DFT results

a mean-field microkinetic model on RPBE//rev-vdW-DF2 (worse than guessing on published processes) run on thermal ALD of Al3Ti on Al-terminated Al3Ti(110) from TiI4, then AlH(CH3)2, doses: 10 Pa for 2 s then 100 Pa for 10 s, with 5 s purges (remark: this model missed its lab check; saturation is unsure, as dense layers rebuild the surface; the cycles deposit an excess of the co-reactant's metal, off the film's composition; the co-reactant alone keeps depositing its own metal) finished: net growth per cycle (GPC) of Al at 100 °C = 530 atoms/nm², net growth per cycle (GPC) of Ti at 100 °C = 3.2 atoms/nm²
r²SCAN run on 4H-silicon carbide, F_C–P_C center, 4H polytype, charge +2, on the C site with 4 Si at 1.89 Å, atom: P with 4 Si at 2.16 to 2.22 Å, part of the defect finished: P Bader charge q (ground state) = -1.95 e